a-SiO2 with a surface OH coverage of 4.1 per nm², isopropoxodimethylaluminium adsorbed, 1.45 nm² surface unit cell
functional: transition-state theory on r2SCAN+rVV10
remark: not checked against measurements; one patch of a glass that a learned potential made; the reference surface relaxed to a lower form; the slab has a lower form
Arrhenius activation energy of molecular desorption (250 °C): 1.76 eV
log10 of the prefactor of molecular desorption in s⁻¹ (250 °C): 20.6
log10 of the rate constant of molecular desorption in s⁻¹ (150 °C): -0.5
log10 of the rate constant of molecular desorption in s⁻¹ (250 °C): 3.6
log10 of the rate constant of molecular desorption in s⁻¹ (350 °C): 6.3
log10 of the rate constant of molecular desorption in s⁻¹ (450 °C): 8.2